Relaxed structures from a DFT study of an adlayer of NH3 on Al/Cu-terminated θ-CuAl2(101)

They can include metastable forms and reference structures, such as a clean host or a free molecule. Learned potentials proposed many of the starting structures, and made any amorphous part.

A slab (Al48Cu24H24N8), relaxed in rev-vdW-DF2 with the first 30 atoms held:
104
Lattice="12.0884 0 0 -3.0221 11.6434 0 0 0 22.5" pbc="T T F"
Al 3.979 2.763 6
Al 10.023 2.763 6
Al 0.957 6.644 6
Al 7.001 6.644 6
Al -2.065 10.525 6
Al 3.979 10.525 6
Cu 0 1.254 6.348
Cu 6.044 1.254 6.348
Cu 3.022 5.135 6.348
Cu 9.066 5.135 6.348
Cu 0 9.016 6.348
Cu 6.044 9.016 6.348
Al 0.957 3.626 6.696
Al 7.001 3.626 6.696
Al 3.979 7.507 6.696
Al 10.023 7.507 6.696
Al 0.957 11.388 6.696
Al 7.001 11.388 6.696
Al 2.065 1.235 7.896
Al 8.11 1.235 7.896
Al -0.957 5.116 7.896
Al 5.088 5.116 7.896
Al 2.065 8.997 7.896
Al 8.11 8.997 7.896
Cu 3.022 3.607 8.244
Cu 9.066 3.607 8.244
Cu 0 7.488 8.244
Cu 6.044 7.488 8.244
Cu 3.022 11.369 8.244
Cu 9.066 11.369 8.244
Al 5.068 2.077 8.593
Al 11.112 2.077 8.593
Al 2.04 5.971 8.582
Al 8.084 5.971 8.582
Al -0.968 9.845 8.566
Al 5.076 9.845 8.566
Al 0.968 3.589 9.7
Al 7.012 3.589 9.7
Al 3.98 7.466 9.741
Al 10.024 7.466 9.741
Al 0.978 11.327 9.721
Al 7.022 11.327 9.721
Cu 3.043 9.824 10.143
Cu 9.088 9.824 10.143
Cu 3.017 2.042 10.162
Cu 9.061 2.042 10.162
Cu -0.045 5.97 10.204
Cu 5.999 5.97 10.204
Al 0.982 0.488 10.51
Al 7.026 0.488 10.51
Al 4.022 4.381 10.516
Al 10.066 4.381 10.516
Al 1.031 8.293 10.475
Al 7.075 8.293 10.475
Al 2.085 5.909 11.514
Al 8.129 5.909 11.514
Al -0.922 9.731 11.578
Al 5.122 9.731 11.578
Al 5.06 2.01 11.653
Al 11.104 2.01 11.654
Cu 3.077 0.361 11.985
Cu 9.121 0.361 11.985
Cu 0.099 4.306 11.969
Cu 6.143 4.306 11.969
Cu 3.089 8.196 12.017
Cu 9.133 8.196 12.017
Al 1.709 2.537 12.273
Al 7.753 2.537 12.273
Al 1.899 10.444 12.334
Al 7.943 10.444 12.333
Al -1.071 6.694 12.503
Al 4.973 6.694 12.502
H 1.031 7.905 13.502
H 7.074 7.905 13.502
H 3.385 5.081 13.7
H 9.429 5.083 13.7
H -2.106 11.307 13.718
H 3.939 11.307 13.718
N 0.211 7.443 13.964
N 6.255 7.442 13.964
N 2.974 11.074 14.036
N 9.018 11.073 14.036
N 4.219 5.539 14.108
N 10.264 5.539 14.108
N 2.346 2.56 14.293
N 8.391 2.561 14.293
H 3.377 2.651 14.313
H 9.421 2.651 14.313
H -1.165 4.798 14.403
H 4.879 4.798 14.404
H 5.574 0.266 14.465
H 11.618 0.264 14.466
H -0.257 8.161 14.534
H 5.786 8.16 14.534
H 0.604 6.722 14.586
H 6.648 6.722 14.586
H 2.134 1.648 14.723
H 8.179 1.649 14.724
H 3.043 10.32 14.729
H 9.087 10.318 14.729
H 1.911 3.309 14.856
H 7.956 3.31 14.856
H 3.903 6.091 14.921
H 9.949 6.091 14.921

A slab (Al48Cu24H24N8), relaxed in rev-vdW-DF2 with the first 30 atoms held:
104
Lattice="12.0884 0 0 -3.0221 11.6434 0 0 0 22.5" pbc="T T F"
Al 3.979 2.763 6
Al 10.023 2.763 6
Al 0.957 6.644 6
Al 7.001 6.644 6
Al -2.065 10.525 6
Al 3.979 10.525 6
Cu 0 1.254 6.348
Cu 6.044 1.254 6.348
Cu 3.022 5.135 6.348
Cu 9.066 5.135 6.348
Cu 0 9.016 6.348
Cu 6.044 9.016 6.348
Al 0.957 3.626 6.696
Al 7.001 3.626 6.696
Al 3.979 7.507 6.696
Al 10.023 7.507 6.696
Al 0.957 11.388 6.696
Al 7.001 11.388 6.696
Al 2.065 1.235 7.896
Al 8.11 1.235 7.896
Al -0.957 5.116 7.896
Al 5.088 5.116 7.896
Al 2.065 8.997 7.896
Al 8.11 8.997 7.896
Cu 3.022 3.607 8.244
Cu 9.066 3.607 8.244
Cu 0 7.488 8.244
Cu 6.044 7.488 8.244
Cu 3.022 11.369 8.244
Cu 9.066 11.369 8.244
Al 5.068 2.077 8.593
Al 11.112 2.077 8.593
Al 2.039 5.971 8.582
Al 8.084 5.971 8.582
Al -0.968 9.845 8.566
Al 5.076 9.845 8.566
Al 0.968 3.589 9.701
Al 7.012 3.59 9.701
Al 3.98 7.465 9.741
Al 10.024 7.466 9.741
Al 0.978 11.327 9.721
Al 7.022 11.327 9.721
Cu 3.044 9.824 10.143
Cu 9.088 9.824 10.143
Cu 3.018 2.043 10.161
Cu 9.061 2.042 10.162
Cu -0.045 5.97 10.205
Cu 5.999 5.97 10.205
Al 0.983 0.488 10.51
Al 7.027 0.488 10.51
Al 4.022 4.381 10.517
Al 10.066 4.381 10.517
Al 1.031 8.293 10.475
Al 7.075 8.294 10.475
Al 2.085 5.91 11.514
Al 8.129 5.91 11.514
Al -0.921 9.732 11.578
Al 5.123 9.732 11.579
Al 5.062 2.01 11.652
Al 11.107 2.01 11.652
Cu 3.078 0.362 11.984
Cu 9.122 0.361 11.985
Cu 0.099 4.306 11.97
Cu 6.143 4.307 11.97
Cu 3.089 8.197 12.017
Cu 9.133 8.198 12.017
Al 1.713 2.541 12.273
Al 7.756 2.54 12.273
Al 1.902 10.446 12.334
Al 7.949 10.448 12.335
Al -1.068 6.698 12.502
Al 4.979 6.701 12.502
H 1.033 7.908 13.503
H 7.081 7.911 13.502
H 3.389 5.091 13.698
H 9.43 5.087 13.698
H -2.098 11.305 13.719
H 3.942 11.305 13.72
N 0.214 7.445 13.965
N 6.262 7.447 13.965
N 2.976 11.077 14.037
N 9.023 11.08 14.037
N 10.262 5.546 14.108
N 4.22 5.552 14.109
N 2.362 2.562 14.29
N 8.401 2.561 14.29
H 3.389 2.681 14.307
H 9.43 2.674 14.31
H -1.167 4.807 14.411
H 4.878 4.816 14.416
H 5.578 0.272 14.462
H 11.628 0.277 14.46
H -0.255 8.162 14.536
H 5.793 8.164 14.536
H 0.607 6.723 14.585
H 6.655 6.725 14.584
H 2.179 1.639 14.707
H 8.212 1.639 14.709
H 3.039 10.324 14.732
H 9.085 10.329 14.734
H 1.91 3.291 14.865
H 7.952 3.293 14.864
H 3.897 6.111 14.914
H 9.942 6.101 14.916

A slab (Al48Cu24H24N8), relaxed in rev-vdW-DF2 with the first 30 atoms held:
104
Lattice="12.0884 0 0 -3.0221 11.6434 0 0 0 22.5" pbc="T T F"
Al 3.979 2.763 6
Al 10.023 2.763 6
Al 0.957 6.644 6
Al 7.001 6.644 6
Al -2.065 10.525 6
Al 3.979 10.525 6
Cu 0 1.254 6.348
Cu 6.044 1.254 6.348
Cu 3.022 5.135 6.348
Cu 9.066 5.135 6.348
Cu 0 9.016 6.348
Cu 6.044 9.016 6.348
Al 0.957 3.626 6.696
Al 7.001 3.626 6.696
Al 3.979 7.507 6.696
Al 10.023 7.507 6.696
Al 0.957 11.388 6.696
Al 7.001 11.388 6.696
Al 2.065 1.235 7.896
Al 8.11 1.235 7.896
Al -0.957 5.116 7.896
Al 5.088 5.116 7.896
Al 2.065 8.997 7.896
Al 8.11 8.997 7.896
Cu 3.022 3.607 8.244
Cu 9.066 3.607 8.244
Cu 0 7.488 8.244
Cu 6.044 7.488 8.244
Cu 3.022 11.369 8.244
Cu 9.066 11.369 8.244
Al 5.066 2.087 8.583
Al 11.11 2.086 8.583
Al 2.035 5.961 8.562
Al 8.08 5.961 8.562
Al -0.978 9.847 8.566
Al 5.066 9.847 8.566
Al 0.993 3.555 9.717
Al 7.037 3.555 9.717
Al 3.972 7.468 9.721
Al 10.016 7.468 9.721
Al 0.957 11.331 9.729
Al 7.001 11.331 9.73
Cu 3.012 9.83 10.142
Cu 9.056 9.831 10.142
Cu 3.034 2.019 10.18
Cu 9.079 2.019 10.18
Cu -0.044 5.965 10.191
Cu 6 5.965 10.191
Al 0.866 0.526 10.543
Al 6.91 0.525 10.543
Al 4.058 4.315 10.547
Al 10.102 4.315 10.547
Al 1.023 8.291 10.463
Al 7.067 8.291 10.463
Al 2.124 5.913 11.433
Al 8.168 5.913 11.433
Al -0.951 9.7 11.535
Al 5.093 9.7 11.536
Al 4.964 2.028 11.914
Al 11.008 2.028 11.914
Cu 2.981 0.318 11.996
Cu 9.025 0.318 11.996
Cu 0.135 4.332 11.96
Cu 6.179 4.332 11.96
Cu 3.076 8.181 12
Cu 9.12 8.182 12
Al 1.657 2.473 12.287
Al 7.702 2.473 12.286
Al 1.863 10.428 12.355
Al 7.908 10.429 12.355
Al -1.14 6.609 12.497
Al 4.904 6.609 12.497
H 0.972 7.834 13.46
H 7.015 7.835 13.461
H 3.314 4.98 13.779
H 9.359 4.981 13.78
H -2.187 11.565 13.844
H 3.851 11.569 13.847
N 0.173 7.352 13.938
N 6.216 7.351 13.939
N 4.63 2.066 14.055
N 10.674 2.067 14.055
N 3.109 10.879 14.083
N 9.155 10.88 14.084
N 4.066 5.583 14.16
N 10.111 5.584 14.16
H -2.469 9.973 14.242
H 3.578 9.975 14.239
H 3.886 2.747 14.261
H 9.93 2.748 14.26
H 4.255 1.156 14.357
H 10.297 1.158 14.357
H 0.597 6.616 14.521
H 6.641 6.615 14.52
H -0.558 2.314 14.572
H 5.487 2.313 14.572
H 5.773 8.048 14.554
H -0.269 8.051 14.552
H 4.726 4.991 14.686
H 10.77 4.992 14.686
H 3.615 6.251 14.804
H 9.66 6.252 14.804
H 2.649 11.154 14.96
H 8.698 11.161 14.96

A slab (Al48Cu24H27N9), relaxed in rev-vdW-DF2 with the first 30 atoms held:
108
Lattice="12.0884 0 0 -3.0221 11.6434 0 0 0 22.5" pbc="T T F"
Al 3.979 2.763 6
Al 10.023 2.763 6
Al 0.957 6.644 6
Al 7.001 6.644 6
Al -2.065 10.525 6
Al 3.979 10.525 6
Cu 0 1.254 6.348
Cu 6.044 1.254 6.348
Cu 3.022 5.135 6.348
Cu 9.066 5.135 6.348
Cu 0 9.016 6.348
Cu 6.044 9.016 6.348
Al 0.957 3.626 6.696
Al 7.001 3.626 6.696
Al 3.979 7.507 6.696
Al 10.023 7.507 6.696
Al 0.957 11.388 6.696
Al 7.001 11.388 6.696
Al 2.065 1.235 7.896
Al 8.11 1.235 7.896
Al -0.957 5.116 7.896
Al 5.088 5.116 7.896
Al 2.065 8.997 7.896
Al 8.11 8.997 7.896
Cu 3.022 3.607 8.244
Cu 9.066 3.607 8.244
Cu 0 7.488 8.244
Cu 6.044 7.488 8.244
Cu 3.022 11.369 8.244
Cu 9.066 11.369 8.244
Al 5.06 2.073 8.592
Al 11.114 2.089 8.591
Al 2.033 5.967 8.57
Al 8.082 5.963 8.569
Al -0.975 9.841 8.558
Al 5.071 9.845 8.566
Al 0.987 3.579 9.722
Al 7.001 3.591 9.68
Al 3.976 7.461 9.713
Al 10.021 7.457 9.725
Al 0.96 11.335 9.71
Al 7.009 11.335 9.707
Cu 9.029 2.034 10.145
Cu 3.033 9.834 10.142
Cu 9.07 9.814 10.136
Cu 3.051 2.039 10.217
Cu -0.042 5.964 10.199
Cu 5.998 5.969 10.19
Al 0.971 0.466 10.486
Al 10.065 4.377 10.504
Al 1.036 8.28 10.47
Al 7.067 8.281 10.465
Al 6.917 0.549 10.591
Al 4.057 4.338 10.559
Al 2.096 5.88 11.494
Al 8.133 5.903 11.492
Al 5.115 9.736 11.54
Al 11.067 1.996 11.605
Al -0.948 9.691 11.567
Al 5.028 2.043 11.929
Cu 3 0.317 11.99
Cu 9.083 0.367 11.969
Cu 0.079 4.305 11.971
Cu 6.165 4.337 11.971
Cu 3.098 8.168 11.979
Cu 9.124 8.173 11.994
Al 1.603 2.433 12.309
Al 7.839 2.639 12.262
Al 1.861 10.435 12.302
Al 7.871 10.407 12.293
Al -1.059 6.693 12.499
Al 4.966 6.669 12.501
H 1.081 7.846 13.475
H 7.085 7.859 13.478
H 3.409 5.027 13.736
H -2.217 11.249 13.732
H 9.37 5.196 13.753
H 3.898 11.256 13.846
N 0.24 7.439 13.951
N 6.261 7.42 13.956
N 8.931 10.916 14.035
N 4.745 1.974 14.102
N 3.044 10.716 14.097
N 8.654 2.639 14.233
H 9.677 2.801 14.159
N 4.155 5.614 14.152
N 10.199 5.671 14.151
H 4.161 1.149 14.32
H 3.356 9.754 14.301
H 4.251 2.813 14.433
N 1.425 2.411 14.494
H -0.193 8.198 14.496
H 5.818 8.153 14.528
H 11.485 0.006 14.585
H 8.556 1.679 14.597
H 5.636 1.933 14.618
H 0.397 2.43 14.612
H -1.264 4.955 14.559
H 4.838 5.001 14.627
H 0.596 6.72 14.597
H 6.646 6.695 14.578
H 9.074 10.08 14.616
H 3.704 6.241 14.838
H 1.764 3.296 14.906
H 8.24 3.307 14.905
H 9.857 6.31 14.885
H 2.616 11.11 14.945
H 1.812 1.619 15.034

A slab (Al48Cu24H27N9), relaxed in rev-vdW-DF2 with the first 30 atoms held:
108
Lattice="12.0884 0 0 -3.0221 11.6434 0 0 0 22.5" pbc="T T F"
Al 3.979 2.763 6
Al 10.023 2.763 6
Al 0.957 6.644 6
Al 7.001 6.644 6
Al -2.065 10.525 6
Al 3.979 10.525 6
Cu 0 1.254 6.348
Cu 6.044 1.254 6.348
Cu 3.022 5.135 6.348
Cu 9.066 5.135 6.348
Cu 0 9.016 6.348
Cu 6.044 9.016 6.348
Al 0.957 3.626 6.696
Al 7.001 3.626 6.696
Al 3.979 7.507 6.696
Al 10.023 7.507 6.696
Al 0.957 11.388 6.696
Al 7.001 11.388 6.696
Al 2.065 1.235 7.896
Al 8.11 1.235 7.896
Al -0.957 5.116 7.896
Al 5.088 5.116 7.896
Al 2.065 8.997 7.896
Al 8.11 8.997 7.896
Cu 3.022 3.607 8.244
Cu 9.066 3.607 8.244
Cu 0 7.488 8.244
Cu 6.044 7.488 8.244
Cu 3.022 11.369 8.244
Cu 9.066 11.369 8.244
Al 5.06 2.073 8.592
Al 11.114 2.089 8.592
Al 2.033 5.967 8.57
Al 8.081 5.963 8.569
Al -0.975 9.841 8.558
Al 5.071 9.845 8.566
Al 0.988 3.578 9.722
Al 7.001 3.591 9.68
Al 3.976 7.461 9.713
Al 10.021 7.457 9.725
Al 0.959 11.335 9.71
Al 7.009 11.336 9.707
Cu 9.029 2.034 10.145
Cu 3.033 9.835 10.142
Cu 9.07 9.814 10.136
Cu 3.05 2.039 10.218
Cu -0.042 5.964 10.199
Cu 5.997 5.969 10.19
Al 0.97 0.466 10.486
Al 10.065 4.377 10.504
Al 1.036 8.281 10.47
Al 7.067 8.281 10.465
Al 6.917 0.548 10.591
Al 4.057 4.337 10.558
Al 2.097 5.88 11.494
Al 8.133 5.904 11.492
Al 5.116 9.736 11.539
Al 11.066 1.996 11.606
Al -0.948 9.691 11.568
Al 5.026 2.043 11.93
Cu 3 0.317 11.991
Cu 9.083 0.367 11.969
Cu 0.081 4.305 11.969
Cu 6.165 4.337 11.97
Cu 3.098 8.169 11.978
Cu 9.124 8.174 11.994
Al 1.602 2.432 12.31
Al 7.837 2.636 12.262
Al 1.862 10.437 12.302
Al 7.872 10.408 12.294
Al -1.054 6.698 12.498
Al 4.969 6.672 12.5
H 1.087 7.847 13.474
H 7.086 7.862 13.48
H 3.415 5.024 13.729
H 9.379 5.194 13.746
H -2.216 11.254 13.732
H 3.901 11.254 13.846
N 0.246 7.441 13.95
N 6.262 7.421 13.956
N 8.933 10.918 14.035
N 4.742 1.972 14.105
N 4.16 5.61 14.148
N 10.207 5.669 14.146
N 3.045 10.715 14.097
N 8.642 2.639 14.237
H 9.667 2.796 14.167
H 4.158 1.146 14.318
H 3.356 9.753 14.302
H 4.248 2.809 14.437
N 1.423 2.414 14.494
H -1.255 4.953 14.55
H -0.187 8.2 14.496
H 5.818 8.153 14.529
H 11.485 0.007 14.586
H 8.538 1.682 14.607
H 5.633 1.929 14.621
H 0.395 2.427 14.611
H 4.845 4.996 14.619
H 0.602 6.721 14.595
H 6.647 6.696 14.578
H 9.077 10.082 14.614
H 3.708 6.232 14.837
H 1.756 3.303 14.902
H 8.228 3.312 14.903
H 9.864 6.305 14.883
H 2.619 11.111 14.947
H 1.814 1.627 15.038

A slab (Al48Cu24H27N9), relaxed in rev-vdW-DF2 with the first 30 atoms held:
108
Lattice="12.0884 0 0 -3.0221 11.6434 0 0 0 22.5" pbc="T T F"
Al 3.979 2.763 6
Al 10.023 2.763 6
Al 0.957 6.644 6
Al 7.001 6.644 6
Al -2.065 10.525 6
Al 3.979 10.525 6
Cu 0 1.254 6.348
Cu 6.044 1.254 6.348
Cu 3.022 5.135 6.348
Cu 9.066 5.135 6.348
Cu 0 9.016 6.348
Cu 6.044 9.016 6.348
Al 0.957 3.626 6.696
Al 7.001 3.626 6.696
Al 3.979 7.507 6.696
Al 10.023 7.507 6.696
Al 0.957 11.388 6.696
Al 7.001 11.388 6.696
Al 2.065 1.235 7.896
Al 8.11 1.235 7.896
Al -0.957 5.116 7.896
Al 5.088 5.116 7.896
Al 2.065 8.997 7.896
Al 8.11 8.997 7.896
Cu 3.022 3.607 8.244
Cu 9.066 3.607 8.244
Cu 0 7.488 8.244
Cu 6.044 7.488 8.244
Cu 3.022 11.369 8.244
Cu 9.066 11.369 8.244
Al 5.061 2.073 8.592
Al 11.114 2.089 8.592
Al 2.032 5.966 8.569
Al 8.082 5.964 8.57
Al -0.974 9.841 8.558
Al 5.071 9.845 8.566
Al 0.987 3.578 9.723
Al 7.002 3.591 9.68
Al 3.976 7.459 9.71
Al 10.021 7.458 9.727
Al 0.96 11.336 9.71
Al 7.01 11.334 9.708
Cu 9.03 2.033 10.145
Cu 3.033 9.833 10.142
Cu 9.071 9.815 10.137
Cu 3.052 2.04 10.216
Cu -0.042 5.964 10.199
Cu 5.998 5.969 10.19
Al 0.971 0.468 10.485
Al 10.063 4.377 10.504
Al 1.036 8.278 10.47
Al 7.067 8.284 10.465
Al 6.917 0.547 10.593
Al 4.058 4.337 10.558
Al 2.095 5.876 11.495
Al 8.133 5.907 11.492
Al 5.115 9.736 11.541
Al 11.069 1.997 11.606
Al -0.948 9.692 11.568
Al 5.03 2.043 11.93
Cu 2.999 0.32 11.99
Cu 9.085 0.364 11.969
Cu 0.075 4.305 11.97
Cu 6.168 4.337 11.97
Cu 3.098 8.163 11.975
Cu 9.124 8.177 11.997
Al 1.608 2.439 12.307
Al 7.84 2.637 12.261
Al 1.852 10.429 12.295
Al 7.881 10.414 12.3
Al -1.065 6.688 12.5
Al 4.977 6.68 12.499
H 1.079 7.834 13.471
H 7.091 7.872 13.483
H 3.434 5.017 13.718
H -2.201 11.272 13.725
H 9.363 5.192 13.757
H 3.879 11.226 13.866
N 0.238 7.431 13.95
N 6.267 7.429 13.958
N 8.947 10.945 14.033
N 4.761 1.955 14.107
N 4.173 5.607 14.142
N 3.021 10.684 14.101
N 8.65 2.628 14.234
H 9.674 2.792 14.163
N 10.193 5.667 14.153
H 4.152 1.145 14.314
H 3.33 9.718 14.294
N 1.451 2.449 14.493
H 4.305 2.804 14.463
H -0.192 8.192 14.495
H 5.821 8.158 14.531
H 11.502 0.045 14.57
H 8.553 1.665 14.591
H 5.657 1.869 14.609
H 0.424 2.489 14.62
H -1.27 4.951 14.56
H 4.862 4.997 14.611
H 0.592 6.712 14.596
H 6.653 6.703 14.579
H 9.087 10.119 14.629
H 3.715 6.223 14.832
H 1.811 3.333 14.889
H 8.234 3.291 14.91
H 9.853 6.307 14.888
H 1.827 1.658 15.041
H 2.586 11.067 14.951

A slab (Al48Cu24H30N10), relaxed in rev-vdW-DF2 with the first 30 atoms held:
112
Lattice="12.0884 0 0 -3.0221 11.6434 0 0 0 22.5" pbc="T T F"
Al 3.979 2.763 6
Al 10.023 2.763 6
Al 0.957 6.644 6
Al 7.001 6.644 6
Al -2.065 10.525 6
Al 3.979 10.525 6
Cu 0 1.254 6.348
Cu 6.044 1.254 6.348
Cu 3.022 5.135 6.348
Cu 9.066 5.135 6.348
Cu 0 9.016 6.348
Cu 6.044 9.016 6.348
Al 0.957 3.626 6.696
Al 7.001 3.626 6.696
Al 3.979 7.507 6.696
Al 10.023 7.507 6.696
Al 0.957 11.388 6.696
Al 7.001 11.388 6.696
Al 2.065 1.235 7.896
Al 8.11 1.235 7.896
Al -0.957 5.116 7.896
Al 5.088 5.116 7.896
Al 2.065 8.997 7.896
Al 8.11 8.997 7.896
Cu 3.022 3.607 8.244
Cu 9.066 3.607 8.244
Cu 0 7.488 8.244
Cu 6.044 7.488 8.244
Cu 3.022 11.369 8.244
Cu 9.066 11.369 8.244
Al 5.073 2.083 8.591
Al 11.104 2.088 8.587
Al 2.033 5.961 8.56
Al 8.071 5.957 8.564
Al -0.983 9.839 8.561
Al 5.068 9.85 8.562
Al 0.987 3.563 9.709
Al 7.03 3.572 9.707
Al 10.011 7.447 9.708
Al 3.975 7.469 9.704
Al 0.946 11.333 9.703
Al 6.993 11.345 9.716
Cu 3.017 9.839 10.143
Cu 9.058 9.823 10.136
Cu 3.049 2.012 10.165
Cu 9.064 2.033 10.2
Cu -0.042 5.964 10.194
Cu 5.993 5.96 10.189
Al 0.86 0.523 10.544
Al 4.05 4.312 10.537
Al 1.031 8.293 10.454
Al 7.075 8.267 10.465
Al 6.876 0.548 10.572
Al 10.106 4.329 10.561
Al 2.124 5.913 11.439
Al 8.14 5.877 11.479
Al -0.949 9.703 11.524
Al 5.103 9.708 11.521
Al 11.029 2.013 11.88
Cu 2.967 0.325 11.99
Cu 9.008 0.335 11.993
Cu 0.142 4.335 11.976
Cu 6.147 4.317 11.954
Cu 3.095 8.175 11.972
Cu 9.129 8.155 11.973
Al 4.936 2.068 12.053
Al 1.707 2.508 12.234
Al 7.721 2.51 12.314
Al 7.856 10.411 12.294
Al 1.847 10.453 12.302
Al 4.935 6.628 12.491
Al -1.019 6.73 12.483
H 7.045 7.829 13.459
H 1.125 7.861 13.469
H 3.389 4.956 13.712
H 9.499 5.109 13.68
H 3.88 11.281 13.839
N 6.22 7.398 13.941
N 0.28 7.456 13.944
H -2.193 11.26 13.86
N 10.979 1.938 14.058
N 4.11 5.585 14.107
N 10.214 5.708 14.132
N 3.033 10.725 14.087
N 9.059 10.675 14.076
N 4.524 1.916 14.224
H 9.405 9.715 14.23
H 3.954 1.054 14.262
H 3.359 9.766 14.288
H 10.294 1.247 14.4
H -0.154 1.686 14.354
N 7.901 2.808 14.518
H 10.793 2.86 14.473
H 5.775 8.141 14.498
H -0.145 8.211 14.501
H 4.767 4.997 14.643
H 0.632 6.728 14.583
H 6.603 6.685 14.578
H 3.938 2.646 14.672
H 7.054 3.371 14.707
H -1.23 5.114 14.68
H 5.353 1.79 14.821
H 3.623 6.228 14.751
H 9.713 6.359 14.758
H 8.692 3.356 14.895
H 8.614 11.006 14.943
H 2.599 11.109 14.937
H 1.732 3.573 15.009
H 7.855 1.93 15.064
N 2.314 3.481 15.857
H 1.949 2.67 16.366
H 2.129 4.302 16.442

A slab (Al48Cu24H30N10), relaxed in rev-vdW-DF2 with the first 30 atoms held:
112
Lattice="12.0884 0 0 -3.0221 11.6434 0 0 0 22.5" pbc="T T F"
Al 3.979 2.763 6
Al 10.023 2.763 6
Al 0.957 6.644 6
Al 7.001 6.644 6
Al -2.065 10.525 6
Al 3.979 10.525 6
Cu 0 1.254 6.348
Cu 6.044 1.254 6.348
Cu 3.022 5.135 6.348
Cu 9.066 5.135 6.348
Cu 0 9.016 6.348
Cu 6.044 9.016 6.348
Al 0.957 3.626 6.696
Al 7.001 3.626 6.696
Al 3.979 7.507 6.696
Al 10.023 7.507 6.696
Al 0.957 11.388 6.696
Al 7.001 11.388 6.696
Al 2.065 1.235 7.896
Al 8.11 1.235 7.896
Al -0.957 5.116 7.896
Al 5.088 5.116 7.896
Al 2.065 8.997 7.896
Al 8.11 8.997 7.896
Cu 3.022 3.607 8.244
Cu 9.066 3.607 8.244
Cu 0 7.488 8.244
Cu 6.044 7.488 8.244
Cu 3.022 11.369 8.244
Cu 9.066 11.369 8.244
Al 5.06 2.088 8.587
Al 11.117 2.083 8.591
Al 2.027 5.957 8.564
Al 8.076 5.96 8.559
Al -0.976 9.85 8.562
Al 5.061 9.839 8.561
Al 0.986 3.572 9.707
Al 7.032 3.562 9.71
Al 3.967 7.447 9.708
Al 10.019 7.468 9.703
Al 0.949 11.345 9.716
Al 6.99 11.333 9.702
Cu 3.014 9.822 10.136
Cu 9.061 9.839 10.143
Cu 3.019 2.033 10.199
Cu 9.093 2.011 10.165
Cu -0.051 5.96 10.189
Cu 6.002 5.964 10.194
Al 6.903 0.523 10.544
Al 10.093 4.312 10.537
Al 1.031 8.266 10.466
Al 7.075 8.292 10.454
Al 0.831 0.547 10.572
Al 4.062 4.329 10.561
Al 8.167 5.912 11.439
Al 2.096 5.875 11.479
Al -0.941 9.707 11.521
Al 5.095 9.703 11.524
Al 4.984 2.013 11.881
Cu 2.963 0.334 11.992
Cu 9.011 0.324 11.99
Cu 0.101 4.316 11.954
Cu 6.186 4.333 11.976
Cu 3.084 8.154 11.973
Cu 9.14 8.174 11.971
Al 10.98 2.066 12.053
Al 7.752 2.506 12.236
Al 1.676 2.51 12.313
Al 1.809 10.409 12.293
Al 7.89 10.452 12.3
Al -1.105 6.63 12.492
Al 5.027 6.733 12.482
H 1.01 7.82 13.462
H 7.169 7.865 13.469
H 9.433 4.96 13.71
H 3.463 5.105 13.674
H -2.167 11.277 13.844
N 0.181 7.395 13.943
N 6.325 7.459 13.944
H 3.846 11.26 13.862
N 4.928 1.935 14.059
N 10.155 5.587 14.107
N 4.177 5.703 14.128
N 3.011 10.673 14.076
N 9.076 10.718 14.088
N 10.575 1.909 14.224
H 3.358 9.713 14.23
H 10 1.049 14.26
H 9.404 9.759 14.283
H 4.244 1.24 14.395
H 5.882 1.687 14.361
N 1.85 2.808 14.518
H 4.733 2.854 14.477
H -0.259 8.143 14.499
H 5.899 8.214 14.501
H -1.281 4.996 14.643
H 0.56 6.681 14.582
H 6.677 6.732 14.583
H 9.995 2.64 14.676
H 0.998 3.364 14.705
H 4.826 5.108 14.67
H 11.404 1.775 14.818
H 9.667 6.23 14.751
H 3.676 6.349 14.76
H 2.635 3.366 14.892
H 2.563 11.002 14.943
H 8.641 11.095 14.941
H 7.797 3.553 15.013
H 1.814 1.932 15.066
N 8.382 3.472 15.861
H 8.019 2.667 16.382
H 8.197 4.301 16.436
